DFT results

Task: estimate the r2SCAN result for Y3Cu2Sn4 (space group C2/m).
Answer: volume per atom 23.2 Å³ per atom

Task: estimate the r²SCAN+rVV10 result for RbBiIn2Br6 (space group R3).
Answer: volume per atom 37.0 Å³ per atom

Q: What does r2SCAN give for Cu6AuZn (space group P-6m2)?
A: The volume per atom is 12.5 Å³ per atom.

Q: What does r2SCAN give for La4Cu3Zn (space group Pmm2)?
A: The volume per atom is 25.2 Å³ per atom.

Task: estimate the r²SCAN+rVV10 result for K2CdI2Br2 (space group Ama2).
Answer: volume per atom 37.2 Å³ per atom

Q: What does r2SCAN give for Nd4Mg3Co2 (space group P2/m)?
A: The volume per atom is 26.0 Å³ per atom.

Q: What does r2SCAN give for YAu2Sn (space group P6_3/mmc)?
A: The volume per atom is 22.1 Å³ per atom.

Task: estimate the r²SCAN+rVV10 result for Na3YSc2Te6 (space group C2/m).
Answer: volume per atom 29.4 Å³ per atom

Task: estimate the r2SCAN result for Y2ScNiCu2Al3 (space group Amm2).
Answer: volume per atom 17.9 Å³ per atom

Q: What does r2SCAN give for MgHf3N (space group Cmcm)?
A: The volume per atom is 17.8 Å³ per atom.

Task: estimate the r2SCAN result for SrCuSbS3 (space group Pbam).
Answer: volume per atom 23.5 Å³ per atom

Q: What does r²SCAN+U+rVV10 give for PuTiCl6 (space group C2/m)?
A: The volume per atom is 26.4 Å³ per atom.

Task: estimate the r2SCAN result for Mg6ZnIn (space group P4/mmm).
Answer: volume per atom 21.0 Å³ per atom

Task: estimate the r2SCAN result for Sr2CuUO6 (space group C2/m).
Answer: volume per atom 14.1 Å³ per atom

Task: estimate the r2SCAN result for Y3Rh2Cu (space group P4/mmm).
Answer: volume per atom 20.3 Å³ per atom

Q: What does r2SCAN give for RuRhGaGe (space group F-43m)?
A: The volume per atom is 13.6 Å³ per atom.